formula & case & theory & remark & Gibbs activation energy ΔG‡ of TS1 measured from the separate reactants (2 H transfers with formation of the Si-O bond, 25 °C) [kJ mol⁻¹] \\
\hline
aqueous-phase reaction SiH$_2$(OH)-Si(SiH$_3$)$_2$GeH$_3$ + HF$_2$⁻ (Si–Si cleavage, SiGe cluster model) & 3 additional explicit water molecules, 1 M etchant, associative mechanism & LC-ωPBE-D3(BJ)/SMD//B3LYP-D4 & this method missed its lab check; no saddle was found, so a constrained structure stands in for it & 77.8 \\